First-principles data

According to r2SCAN meta-GGA, ThTc₂Al₁₀ intermetallic (Cmcm) has a signed spin polarisation of the current (majority +, minority −) of 0.00 %, a lowest intraband plasma frequency over all polarization directions of 1.93 eV, an intraband plasma frequency maximised over crystal directions of 2.40 eV, a resistivity–mean free path product of 31.4 10⁻¹⁶ Ω m², a (ρλ)_min (best transport axis) of 29.0 10⁻¹⁶ Ω m² and a resistivity–mean free path product along the least favorable axis of 35.8 10⁻¹⁶ Ω m².
At the r2SCAN meta-GGA level, RuB2 (P6/mmm) shows a signed spin polarisation of the current (majority +, minority −) of 0.00 %, a lowest intraband plasma frequency over all polarization directions of 5.81 eV, an intraband plasma frequency maximised over crystal directions of 6.79 eV, a resistivity–mean free path product of 6.2 10⁻¹⁶ Ω m², a (ρλ)_min (best transport axis) of 5.1 10⁻¹⁶ Ω m² and a resistivity–mean free path product along the least favorable axis of 6.9 10⁻¹⁶ Ω m².